Compound; Space group; Theory; Result
Ni3Cs2Se4; Fmmm, No. 69; r²SCAN; "mass density 5.14 g cm⁻³; energy relative to competing phases -72 meV/atom; cohesion energy 3.61 eV atom⁻¹"
Mg2Ag3; P2/m; r²SCAN; "mass density 6.87 g cm⁻³; energy relative to competing phases 38 meV/atom; cohesion energy 2.55 eV atom⁻¹; N(EF) 0.28 per eV per atom"